Calculated properties

CuCo [C2/m], (100) slab, thickness t = 12.1 Å
functional: r²SCAN
remark: doubtful: it includes the strain energy of another functional's geometry
surface energy: 1.84 J/m²

Ag2Li [P2/m], (001) slab, thickness t = 6.7 Å
functional: PET-OMat-S (machine-learned potential)
surface energy: 0.75 J/m²

IrMn3 [P6_3/mmc], (10-10) slab, thickness t = 13.4 Å
functional: PBEsol
remark: doubtful: it includes the strain energy of another functional's geometry
surface energy: 3.12 J/m²

Al3As2Bi [I-4m2], (100) surface, 8.3 Å film
functional: PBE
remark: doubtful: it includes the strain energy of another functional's geometry
surface energy: 0.52 J/m²

BiBaLi [P-6m2], (11-20) slab, thickness t = 7.3 Å
functional: PBE+rVV10L
remark: doubtful: it includes the strain energy of another functional's geometry
surface energy: 0.72 J/m²

zincblende gallium monoarsenide, (110) slab, thickness t = 4.1 Å
functional: PET-OMat-S (machine-learned potential)
surface energy: 0.44 J/m²
experiment: surface energy 0.76 J/m² ((110) face, fracture surface energy)

ordered Mg0.5Zn0.5Te [P3m1], (11-20) slab, thickness t = 13.4 Å
functional: PET-MAD-S 1.6 (machine-learned potential)
surface energy: 0.30 J/m²

BaCu2As2 [I4/mmm], (100) surface, 8.4 Å film
functional: PET-MAD-S 1.6 (machine-learned potential)
surface energy: 0.68 J/m²